Formula & Symmetry & System & Method & Remark & Result \\
\hline
MgNbVO2F8 & Cm & +2.4% uniaxial strain along [100] & r²SCAN+D3(BJ) & - & E(ε) − E(0) 1.221 meV per atom; applied uniaxial stress (σ > 0 for tension) 1.103 GPa \\
VW2CN2 & C2 & at 15 GPa & PBEsol & without LO-TO splitting & ω_max(Γ) 774 cm⁻¹ \\
Al5As4Sb & I-4m2 & -0.5% uniaxial strain along [001] & HSE06 & - & calculated smallest direct gap 1.836 eV \\
Ga2SeS & R3m & +1% uniaxial strain along [1-100] & HSE06+D3(BJ) & - & calculated band gap Eg 1.79 eV \\